DFT results

wurtzite AlN doped with 16.7% Y on the cation sites, with the dopants aligned in continuous columns along the c axis, relaxed lattice, Al$_{40}$Y$_8$N$_{48}$ simulation cell by r2SCAN+rVV10 → mean bond length of Y 2.244 Å